Computed values

| formula | system | theory | remark | result |
|---|---|---|---|---|
| crystalline TiV–a-Al2O3 interface | - | r2SCAN meta-GGA | a learned potential made the glass | vacuum work function of the separated metal slab 4.203 eV; unrelaxed work of separation 4.057 J/m2 |
| interface between Ag(001) and Ti2N(111) (anti-rutile structure) | - | r2SCAN+rVV10 | - | reversible work per unit area to separate the interface into two free surfaces 2.26 J/m2; adhesion work (no more than twice the surface energy of the metal) 2.26 J/m2; contact angle θ 42 degrees; interface distance d_int 2.19 Å |
| interface between Mo(110) and Y2Si2O7(111) (thortveitite structure) | - | r2SCAN+rVV10 | - | interface distance d_int 1.28 Å |
| CdZnTe2(100) [zincblende (110)] grown on BaH2(001) | - | r2SCAN+rVV10 with HSE06 band edges | - | band offset VBM(CdZnTe2) − VBM(BaH2) 1.38 eV; band offset CBM(CdZnTe2) − CBM(BaH2) -0.97 eV |
| RuAl2(111) grown on CaP(10-10) | - | r2SCAN+rVV10 with HSE06 band edges | - | band offset VBM(RuAl2) − VBM(CaP) 0.82 eV; band offset CBM(RuAl2) − CBM(CaP) 0.39 eV |
| a-Nd0.8Hf0.2O1.16N0.29/Ge | - | dielectric-dependent PBE0 | a learned potential made the glass; this method failed its lab check; 4f levels left out | calculated insulator bandgap E_g 3.749 eV |
| Sr0.5Pb0.5Sn0.25Ti0.75O3/La0.5Y0.5ScO3 on La0.5Y0.5ScO3(001) | - | a dielectric-dependent hybrid+SOC | this method failed a lab check: barrier for electrons | band offset CBM(La0.5Y0.5ScO3) − CBM(Sr0.5Pb0.5Sn0.25Ti0.75O3) 2.735 eV |
| I4mm Pb2ZrTiO6(100) [perovskite (110)] on F-43m CdTe(110) | - | r2SCAN+rVV10 with HSE06 band edges | - | band offset VBM(Pb2ZrTiO6) − VBM(CdTe) -1.60 eV |
| NbN/β-Ga2O3(001) Schottky junction | - | r2SCAN with HSE06 band edges | this method failed its lab check | n-type barrier height 0.28 eV; p-type barrier height 3.90 eV |
| a-Zr0.7Nb0.3O2.15/4H-SiC | - | r2SCAN with hybrid band edges | a learned potential made the glass; this method failed a lab check: barrier for electrons | conduction band offset (barrier for electrons) -0.079 eV |
| MoB(001)/MgF2(100) stack | - | r2SCAN+rVV10 | this method failed a lab check: work of separation | work per unit area to separate the interface into two free surfaces 0.77 J/m2 |
| Ga0.1875Al0.8125N–Al0.9375In0.0625N heterointerface (substrate: AlN(0001)) | - | HSE06+SOC | this method failed a lab check: barrier for holes | band offset VBM(Al0.8125Ga0.1875N) − VBM(In0.0625Al0.9375N) -0.112 eV |
| Ge→Te substitution at the NiGe(001)/Ge(001) junction interface | 1.03×10¹⁴ per cm² | r2SCAN meta-GGA | the contact is strongly strained; an idealized interface; this method failed its lab check | energy for Ge-site substitution in the NiGe interior with respect to the main interfacial site 1.31 eV |
| a-Ba0.6Hf0.4O1.4/GaN | - | dielectric-dependent PBE0 | a learned potential made the glass | calculated insulator bandgap E_g 5.235 eV |
| Ge in place of Si at the interface of NiSi(100) on Si(111) | 1.3×10¹⁴ per cm² | r2SCAN meta-GGA | an idealized interface; this method failed its lab check | electron injection barrier at the contact 0.27 eV; SBH for holes 0.50 eV |
| V2AlC(0001) on a Cs2PtC2(10-10) substrate | - | r2SCAN+rVV10 with HSE06 band edges | this method failed a lab check: a barrier's change between two metals on one substrate | n-type barrier height 1.48 eV; p-type barrier height 0.04 eV |